{"compound": "zinc-blende SiGe", "space_group": "F-43m", "system": "interstitial Au (Au_{i}) diffusion, an ordered alloy, path: the lowest for long-range travel, charge +1", "method": "HSE06 hybrid DFT", "remark": "a rival form or path lies close; not checked against measurements", "migration volume (positive if pressure raises the barrier) [Å^3]": -3.0, "biaxial strain sensitivity of the activation energy for migration, (001) plane, tension positive, signed minimum over orientations [meV/%]": 21, "biaxial strain sensitivity of the activation energy for migration, (001) plane, tension positive, signed maximum over orientations [meV/%]": 21, "min. dE_m/dε over orientations (uniaxial stress ∥ [110], tensile ε > 0) [meV/%]": 0, "(∂Em/∂ε)_max over orientations, uniaxial stress along [110], tension positive [meV/%]": 20}
{"compound": "CuAu-type GaInAs2", "system": "migration of the P_{As}–Va_{As} pair, an ordered alloy, path: the lowest for long-range travel within one plane, charge +1", "method": "DFT (PBEsol)", "remark": "a rival form or path lies close; not checked against measurements", "migration volume (positive if pressure raises the barrier) [Å^3]": 10.6, "biaxial strain sensitivity of the activation energy for migration, (001) plane, tension positive [meV/%]": -105, "min. dE_m/dε over orientations (uniaxial stress ∥ [100], tetragonal cell, tensile ε > 0) [meV/%]": -69, "max. dE_m/dε over orientations (uniaxial stress ∥ [100], tetragonal cell, tensile ε > 0) [meV/%]": -26}
{"compound": "Si", "system": "interstitial Ca (Ca_{i}) diffusion, path: the lowest for long-range travel, charge +2", "method": "HSE06 hybrid DFT", "remark": "the same calculation in r2SCAN missed its lab check", "migration volume (positive if pressure raises the barrier) [Å^3]": 3.5, "biaxial strain sensitivity of the activation energy for migration, (001) plane, tension positive [meV/%]": -27, "min. dE_m/dε over orientations (uniaxial stress ∥ [110], tensile ε > 0) [meV/%]": -74, "(∂Em/∂ε)_max over orientations, uniaxial stress along [110], tension positive [meV/%]": 49}
{"compound": "monoclinic ZrO2", "system": "migration of the N_{O}–Va_{O} pair, path: the lowest for long-range travel along one line, charge -1", "method": "HSE06 hybrid DFT", "remark": "a rival form or path lies close; not checked against measurements", "migration volume (positive if pressure raises the barrier) [Å^3]": -2.0, "biaxial strain sensitivity of the activation energy for migration, (001) plane, tension positive [meV/%]": -2, "strain derivative of the migration barrier for uniaxial stress along [100] (tensile strain positive) [meV/%]": 20}
{"compound": "Mo", "space_group": "Im-3m", "system": "Ru migration by the vacancy mechanism, path: the lowest for long-range travel, on Mo's site, paired with a vacancy of Mo", "method": "DFT (PBEsol)", "remark": "a rival form or path lies close; this method missed its lab check", "migration volume (positive if pressure raises the barrier) [Å^3]": -0.2, "biaxial strain sensitivity of the activation energy for migration, (110) plane, tension positive, signed minimum over orientations [meV/%]": -55, "biaxial strain sensitivity of the activation energy for migration, (110) plane, tension positive, signed maximum over orientations [meV/%]": 40, "min. dE_m/dε over orientations (uniaxial stress ∥ [100], tensile ε > 0) [meV/%]": -14, "(∂Em/∂ε)_max over orientations, uniaxial stress along [100], tension positive [meV/%]": 10}
{"compound": "Ge", "system": "interstitial P (P_{i}) diffusion, path: the lowest for long-range travel, charge +1", "method": "r2SCAN meta-GGA", "remark": "a rival form or path lies close; this method missed its lab check", "migration volume (positive if pressure raises the barrier) [Å^3]": -2.7, "biaxial strain sensitivity of the activation energy for migration, (001) plane, tension positive, signed minimum over orientations [meV/%]": -19, "biaxial strain sensitivity of the activation energy for migration, (001) plane, tension positive, signed maximum over orientations [meV/%]": 67, "min. dE_m/dε over orientations (uniaxial stress ∥ [110], tensile ε > 0) [meV/%]": -60, "(∂Em/∂ε)_max over orientations, uniaxial stress along [110], tension positive [meV/%]": 71}
{"compound": "4H-SiC", "space_group": "P63mc", "system": "interstitial Cl (Cl_{i}) diffusion, path: the lowest for long-range travel within one plane, charge -1", "method": "HSE06 hybrid DFT", "remark": "a rival form or path lies close; not checked against measurements", "migration volume (positive if pressure raises the barrier) [Å^3]": 1.2, "biaxial strain sensitivity of the activation energy for migration, (001) plane, tension positive [meV/%]": 4, "min. dE_m/dε over orientations (uniaxial stress ∥ [100], tensile ε > 0) [meV/%]": -15, "(∂Em/∂ε)_max over orientations, uniaxial stress along [100], tension positive [meV/%]": 34}
{"compound": "ZrHfO4", "space_group": "Pc", "system": "interstitial Ga (Ga_{i}) diffusion, an ordered alloy, path: the lowest for long-range travel along one line, charge +1", "method": "DFT (PBEsol)", "remark": "a rival form or path lies close; not checked against measurements", "migration volume (positive if pressure raises the barrier) [Å^3]": 8.1, "biaxial strain sensitivity of the activation energy for migration, (001) plane, tension positive [meV/%]": -193, "strain derivative of the migration barrier for uniaxial stress along [100] (tensile strain positive) [meV/%]": -53}
{"compound": "bixbyite In2O3", "space_group": "Ia-3", "system": "Be migration by the vacancy mechanism, path: the lowest for long-range travel, on In's site, paired with a vacancy of In, charge -4", "method": "DFT (PBEsol)", "remark": "the pair may not be bound; a rival form or path lies close; not checked against measurements", "migration volume (positive if pressure raises the barrier) [Å^3]": 0.6, "biaxial strain sensitivity of the activation energy for migration, (001) plane, tension positive, signed minimum over orientations [meV/%]": -59, "biaxial strain sensitivity of the activation energy for migration, (001) plane, tension positive, signed maximum over orientations [meV/%]": 98, "min. dE_m/dε over orientations (uniaxial stress ∥ [110], tensile ε > 0) [meV/%]": -73, "(∂Em/∂ε)_max over orientations, uniaxial stress along [110], tension positive [meV/%]": 40}
{"compound": "fcc Ir", "space_group": "Fm-3m", "system": "C migration by the interstitial mechanism, path: the lowest for long-range travel", "method": "RPBE", "remark": "the same calculation in PBEsol missed its lab check", "migration volume (positive if pressure raises the barrier) [Å^3]": 2.9, "biaxial strain sensitivity of the activation energy for migration, (111) plane, tension positive, signed minimum over orientations [meV/%]": -276, "biaxial strain sensitivity of the activation energy for migration, (111) plane, tension positive, signed maximum over orientations [meV/%]": -27, "strain derivative of the migration barrier for uniaxial stress along [100] (tensile strain positive) [meV/%]": -26}
{"compound": "alpha-Al2O3", "space_group": "R-3c", "system": "interstitial F (F_{i}) diffusion, path: the lowest for long-range travel within one plane, charge +1", "method": "HSE06 hybrid DFT", "remark": "a rival form or path lies close; not checked against measurements", "migration volume (positive if pressure raises the barrier) [Å^3]": -1.3, "biaxial strain sensitivity of the activation energy for migration, (001) plane, tension positive [meV/%]": 54, "min. dE_m/dε over orientations (uniaxial stress ∥ [100], tensile ε > 0) [meV/%]": -33, "(∂Em/∂ε)_max over orientations, uniaxial stress along [100], tension positive [meV/%]": 61}
{"compound": "ZnTe", "system": "interstitial H (H_{i}) diffusion, path: the lowest for long-range travel, charge +1", "method": "r2SCAN meta-GGA", "remark": "a rival form or path lies close; not checked against measurements", "migration volume (positive if pressure raises the barrier) [Å^3]": -7.4, "biaxial strain sensitivity of the activation energy for migration, (001) plane, tension positive, signed minimum over orientations [meV/%]": 8, "biaxial strain sensitivity of the activation energy for migration, (001) plane, tension positive, signed maximum over orientations [meV/%]": 47, "min. dE_m/dε over orientations (uniaxial stress ∥ [110], tensile ε > 0) [meV/%]": 4, "(∂Em/∂ε)_max over orientations, uniaxial stress along [110], tension positive [meV/%]": 44}